r2SCAN gives an In atom (bonded to 6 O; 3.64 Å from the defect) at an O vacancy with one H 3.1 Å away (charge -1; as H on metal; the missing O was bonded to 1 In, 2 Ga and 1 Zn; the metals nearest to the vacant site are Zn at 1.6 Å, In at 2.0 Å, Ga at 2.3 Å, In at 3.2 Å and Ga at 3.4 Å) in low-density amorphous InGaZnO4 (5.24 g/cm³) (remark: such values missed their lab check, which had only other elements; a learned potential made the glass; it may ionize in a larger cell; metals trap two of the electrons, and in HSE06 such forms are almost never as stable as charge +1) a ¹¹⁵In quadrupolar coupling constant C_Q of 269 MHz and an asymmetry parameter η of the electric field gradient tensor of 0.74.
PBE0-D3(BJ)//ωB97X-D3(BJ) gives gaseous Hf(NMe2)3(SMe) (name: tris(dimethylamido)(methanethiolato)hafnium) (remark: not checked against measurements; the ion is at best metastable) an EA_adiab of -0.31 eV and a vertical detachment energy of the anion of 0.41 eV.
transition-state theory with Eckart tunneling on ωB97M-V//ωB97X-D3(BJ) predicts that the gas-phase abstraction In(CH3)3 + NH2 → In(CH2)(CH3)2 + NH3 has a decadic logarithm of the reaction rate constant in cm³ per molecule per second at 100 °C in the high-pressure limit of -16.5, a decadic logarithm of the reaction rate constant in cm³ per molecule per second at 200 °C in the high-pressure limit of -16.0, a decadic logarithm of the reaction rate constant in cm³ per molecule per second at 300 °C in the high-pressure limit of -15.6 and a decadic logarithm of the reaction rate constant in cm³ per molecule per second at 400 °C in the high-pressure limit of -15.3.
RPBE on r2SCAN geometries predicts that vacancy-assisted Ru migration in Al3Nb (#139) (starting from an Ru_Al–V_Al pair, whose minimum-energy arrangement puts Ru on the Nb sublattice) (remark: not checked against measurements; a lower resting form in this method isn't counted; the host rearranges differently round the pair and the lone vacancy) has a solute–vacancy binding enthalpy at 0 K (positive when the pair is bound) of -0.16 eV.
RPBE on rescaled r2SCAN geometries gives an unsupported Ø 0.8 nm nanowire with [110] axial orientation, made of Pt2Si (#139) (18-atom Pt12Si6 repeat unit) a DOS at E_F of 0.349 states/(eV atom).
r2SCAN predicts that an O atom (bonded to 4 In; 3.44 Å from the defect) at interstitial H (charge +1; as a hydroxyl; nearest metals In at 2.3 Å, In at 2.6 Å, In at 2.7 Å, In at 2.9 Å and In at 3.3 Å) in non-crystalline In–Ga–Zn oxide with [In]:[Ga]:[Zn] = 3:1:1 (remark: not checked against measurements; a learned potential made the glass; includes a lasting rearrangement of the glass; without the cell's charged background, about 0.2 eV higher per unit of positive charge; with the core hole its sign may differ) has an initial-state O 1s binding energy relative to the average for oxygen in the defect-free film of -0.17 eV and a change in the atom's initial-state O 1s binding energy on introducing the defect of -0.20 eV.
LAK on r2SCAN geometries predicts that an O atom (neighbours Ga at 1.86 Å (which has 4 O), Ga at 1.87 Å (5 O), Zn at 2.13 Å (4 O), In at 2.57 Å (7 O); 2.49 Å from the defect) at interstitial H (charge -1; as H on metal; nearest metals Zn at 1.7 Å, Ga at 1.9 Å, Zn at 2.4 Å, Ga at 2.5 Å and In at 3.4 Å) in non-crystalline In–Ga–Zn oxide with [In]:[Ga]:[Zn] = 1:2:1 (remark: such values missed their lab check; a learned potential made the glass; usually not the lowest form at this charge) has a ¹⁷O C_Q of 2.68 MHz and an asymmetry parameter η of the electric field gradient tensor of 0.72.
HSE06-D3(BJ)//r2SCAN+rVV10 gives the reaction Hf(C2H5)4* → Hf vacancy + Hf(C2H5)4(g) at a top Hf atom (originally bonded to 6 F; already out on the surface, 6.3 Å from its lattice site) on fluorinated (-111) surface of monoclinic HfO2 with 18.3 F atoms per nm² (surface: rebuilt, cell area: 1.31 nm²) (remark: not checked against measurements; includes a rearrangement of the surface; the surface has many rebuilt forms, and lower ones may exist; the surface is metastable, as it has a lower form) an energy required for desorption of the etch product of 2.08 eV.
PBEsol on HSE06 geometries gives C on O's site next to Ge on Zr's site in monoclinic ZrO2 (P21/c) (charge -1, spin 1/2, on the O site with 4 Zr at a mean 2.21 Å, about C1 symmetry) (remark: this charge is never the stable one) a total spin-up minus spin-down population of the C atoms of 0.67 electrons, a total spin-up minus spin-down population of the Ge atoms of 0.00 electrons, a total spin-up minus spin-down population of the O atoms of 0.22 electrons and a total spin-up minus spin-down population of the Zr atoms of 0.11 electrons.
r2SCAN+rVV10 gives an unsupported (101) slab of rutile GeO2 (space group P42/mnm) containing 6 cation layers (2×1 surface cell, 46 Å², top and bottom faces each with 1 substitutions of 2 Cl for one O) (remark: not checked against measurements) an average net cation charge from Bader analysis in cation layer 1, counted from the termination with the higher vacuum level of 2.42 e, an average net cation charge from Bader analysis in cation layer 2, counted from the termination with the higher vacuum level of 2.58 e, an average net cation charge from Bader analysis in cation layer 3, counted from the termination with the higher vacuum level of 2.59 e, an average net cation charge from Bader analysis in cation layer 4, counted from the termination with the higher vacuum level of 2.59 e, an average net cation charge from Bader analysis in cation layer 5, counted from the termination with the higher vacuum level of 2.58 e and an average net cation charge from Bader analysis in cation layer 6, counted from the termination with the higher vacuum level of 2.42 e.
rev-vdW-DF2//r2SCAN+rVV10 predicts that the reaction Sb(CH3)3(g) → Sb(CH3)2* + CH3* (dissociative adsorption; the two halves go to facing atoms of two dimer rows) at whichever two nearby dimer atoms give the lowest path (bare Ge and bare Ge) on clean Ge(001)-(2×1) surface (in-plane supercell area 2.56 nm²) (remark: r2SCAN+rVV10 missed its lab check on barriers) has a transition-state energy relative to the adsorbed state of 1.01 eV, a transition state energy with respect to the isolated reactants of -0.18 eV and an activation energy of the reverse reaction of 1.26 eV.
rev-vdW-DF2//r2SCAN+rVV10 gives the reaction O-H* + TiCl4 → O-TiCl3* + HCl (first ligand exchange) on hydroxylated rutile SnO2(110) with terminal OH at 4.7 nm⁻² and bridging OH at 4.7 nm⁻² (in-plane supercell area 1.29 nm²) (remark: r2SCAN+rVV10 missed its lab check on barriers; includes a rearrangement after desorption; sensitive to the slab's thickness; the saddle may be that of another motion) a max(E_j − E_i) over all states i and later states j of the reaction path, including the desorbed state of 0.75 eV.
r2SCAN+rVV10 predicts that the ligand transfer F* + B(CH3)3 → CH3* + BF(CH3)2, which hands CH3 to a top Mg atom (originally bonded to 5 F) on MgF2(110) (1.58 nm² cell) (remark: this method missed its lab check on barriers; a lower path may exist; the product has a lower form) has a largest cumulative energy rise from any state to a later one on the reaction and desorption pathway of 3.23 eV.
r2SCAN predicts that interstitial H near the Si3N4/GaN(1-100) interface (5.8 Å into the GaN from interface 2, bonded to 1 Ga + 1 N at charge +1, bonded to 3 Ga at charge -1) (remark: one site in one model; the H stays a proton, with its electrons on the stack's own atoms; the same calculation in HSE06 missed its lab check) has an effective electron correlation energy, U_eff, of the defect in charge state 0 of -1.34 eV.
ωB97M-V/SMD//B3LYP-D4 predicts that the third transition state in the aqueous cleavage of the Si-Si bond of SiH2(SiH3)-SiH3 (a cluster model of silicon) by F⁻ (2 further explicit waters, etchant at 1 mol/L, associative path; at this point: Si-O forms and H transfer) has a net atomic charge of the silicon centre from intrinsic atomic orbitals of 0.89 e, an IAO charge on the leaving Si of -0.10 e and a forming-bond Si–O Wiberg index of 0.29.
LAK on r2SCAN geometries gives an O atom (bonded to 1 Ga and 3 Zn; 3.82 Å from the defect) at an O vacancy holding one H (charge -1; as H on metal; the missing O was bonded to 2 Ga and 1 Zn; nearest metals Zn at 1.8 Å, Ga at 1.9 Å, Ga at 2.1 Å, Zn at 2.7 Å and Ga at 3.4 Å) in amorphous gallium-zinc oxide (1:2 Ga:Zn) (remark: such values missed their lab check; a learned potential made the glass; metals trap two of the electrons, and in HSE06 such forms are almost never as stable as charge +1) a ¹⁷O C_Q of 2.27 MHz.